At the DFT-PBEsol level, the neutral Xe interstitial in hexagonal LaRu in P6_3/mmc (32-atom supercell, referenced to the pure elements) (remark: doubtful) shows an energy of formation of 5.3 eV.
According to DFT-HSE06, the (110) surface plane of cubic CaZn in Pm-3m (5.1-Å-thick slab) (remark: doubtful: it includes the strain energy of another functional's geometry) has a surface energy σ of 0.6 J/m2.
According to DFT (LDA), Sn2Ge4SeTe5 in Pm has a computed energy separation between the highest filled and lowest empty states of 0.083 eV.
According to DFT-HSE06, the neutral Li interstitial in trigonal MgHgZn4S6 in P3m1 (36 atoms per supercell) has a computed widest gap in the density of states around EF of 2.067 eV and a computed energy separation between the highest filled and lowest empty states of 0.000 eV.